Calculated properties

DFT (r2SCAN) gives a Ga atom (bonded to 4 O; 2.51 Å from the defect) at an O vacancy (charge +2; the missing O was bonded to 1 In, 1 Ga and 1 Zn; nearest metals In at 1.9 Å, Zn at 2.0 Å, Ga at 2.5 Å, Ga at 3.1 Å and Ga at 3.3 Å) in amorphous InGaZnO4 generated with a cooling rate of 270 K/ps (remark: such values missed their lab check; a learned potential made the glass) a ⁷¹Ga quadrupolar coupling constant C_Q of 20.7 MHz and a quadrupole asymmetry parameter η of 0.40.